{"formula": "α-cristobalite gallium phosphate", "case": "-1.6% axial strain in the [010] direction", "xc": "LDA", "electron band mass [m0]": 0.55}